First-principles data

crystal  case  theory  remark  vacuum level (VL) offset of the +P face with respect to the −P face [eV]
a free-standing (111) film of 10 cation layers cut from polar orthorhombic (Pca21) Hf0.5Zr0.5O2  polar axis c, Hf and Zr in alternate planes, with 1 × (OH⁻ added on the positive face and H⁺ added on the negative face) per 45 Å² cell  PBEsol on r2SCAN+rVV10 geometries  not checked against measurements; sensitive to the arrangement of H  0.84
a free-standing (101) film of 6 cation layers cut from polar orthorhombic (Pmn21) HfO2  indexed on a 3.4 × 5.1 × 3.8 Å cell, with 2 H2O taken up on each face per 26 Å² cell, faces named by its polarization as cut  PBEsol on r2SCAN+rVV10 geometries  not checked against measurements; the film left that phase as it relaxed, and what it became depends on the search; sensitive to the arrangement of H  0.09
free-standing (111) slab of polar orthorhombic (Pca21) ZrO₂ with 5 cation layers  polar axis c, at -1.5% biaxial strain, bare  PBEsol on r2SCAN+rVV10 geometries  not checked against measurements; it may have no barrier to the lower form; only metastable  -1.79